First-principles data

[Boltzmann equation in r2SCAN] Au1 Cu1 S1 (Pbcm, no. 57), temperature: 100: mean κ_lat at T = 100 K obtained by solving the phonon Boltzmann equation with r2SCAN force constants = 2.31 W m⁻¹ K⁻¹, κ_lat along the lowest-conductivity axis (T = 100 K, BTE, r²SCAN) = 0.81 W m⁻¹ K⁻¹, ratio of κ_L in the most conductive direction to that in the least conductive at 100 K (Boltzmann transport, r²SCAN) = 5.32, mean fractional phonon linewidth at T = 100 K from r²SCAN Boltzmann transport calculations = 2.94 %, relative coherence contribution to the lattice thermal conductivity at 100 K (BTE, r2SCAN) = 3.62 %
[Boltzmann equation in r2SCAN+rVV10] Al1 B1 Cu2 S4 (I-4, no. 82), temperature: 100: mean κ_lat at T = 100 K obtained by solving the phonon Boltzmann equation with r2SCAN force constants = 35.35 W m⁻¹ K⁻¹, κ_lat along the lowest-conductivity axis (T = 100 K, BTE, r²SCAN) = 33.42 W m⁻¹ K⁻¹, ratio of κ_L in the most conductive direction to that in the least conductive at 100 K (Boltzmann transport, r²SCAN) = 1.17, mean fractional phonon linewidth at T = 100 K from r²SCAN Boltzmann transport calculations = 0.47 %, relative coherence contribution to the lattice thermal conductivity at 100 K (BTE, r2SCAN) = 0.07 %
[Boltzmann equation in r2SCAN] Ba1 O5 Ti2 (C2, no. 5), temperature: 100: mean κ_lat at T = 100 K obtained by solving the phonon Boltzmann equation with r2SCAN force constants = 8.60 W m⁻¹ K⁻¹, κ_lat along the lowest-conductivity axis (T = 100 K, BTE, r²SCAN) = 7.40 W m⁻¹ K⁻¹, ratio of κ_L in the most conductive direction to that in the least conductive at 100 K (Boltzmann transport, r²SCAN) = 1.26, mean fractional phonon linewidth at T = 100 K from r²SCAN Boltzmann transport calculations = 0.81 %, relative coherence contribution to the lattice thermal conductivity at 100 K (BTE, r2SCAN) = 1.80 %
[Boltzmann equation in r2SCAN] N6 Sr1 (Fddd, no. 70), temperature: 100: mean κ_lat at T = 100 K obtained by solving the phonon Boltzmann equation with r2SCAN force constants = 6.94 W m⁻¹ K⁻¹, κ_lat along the lowest-conductivity axis (T = 100 K, BTE, r²SCAN) = 5.72 W m⁻¹ K⁻¹, ratio of κ_L in the most conductive direction to that in the least conductive at 100 K (Boltzmann transport, r²SCAN) = 1.45, mean fractional phonon linewidth at T = 100 K from r²SCAN Boltzmann transport calculations = 1.21 %, relative coherence contribution to the lattice thermal conductivity at 100 K (BTE, r2SCAN) = 2.48 %